Computed values

Formula & Symmetry & Theory & Net moment [μB/atom] \\
\hline
NiPd6Tl & P4/mmm & DFT-r2SCAN & 0.0 \\
Li₂TiAg₃ & P4/nmm & DFT-r2SCAN & 0.0 \\
Ba₂PbTeO₆ & R-3 & DFT-HSE06 & 0.0 \\
BaTiS3 & P63mc & HSEsol & 0.0 \\
manganese orthogermanate (Mn₂GeO₄) & Fddd & r²SCAN+U & 0.0 \\
Ca₂PN₃ & Cmce & DFT-r2SCAN & 0.0 \\
TlFe₃TiO₇ & P312 & r²SCAN+U & 0.0 \\
Ca₂MgN₂ & I4/mmm & DFT-PBE & 0.0 \\
EuTa₂O₆ & P4/mmm & DFT-PBE & 0.0 \\
FeV3O9 & Pnma & r²SCAN+U & 0.0 \\
Cs₂AuScBr₆ & I4/mmm & r²SCAN+rVV10 & 0.0 \\
RbSr(CO₃)F & P-6m2 & DFT-HSE06 & 0.0 \\